{"compound": "LiTaB₂O₆", "space_group": "R3̄, #148", "method": "DFT-HSE06", "calculated band gap [eV]": 5.75}
{"compound": "NaCa4AlSn3Te4O24", "space_group": "P312", "method": "DFT-HSE06", "calculated band gap [eV]": 4.76}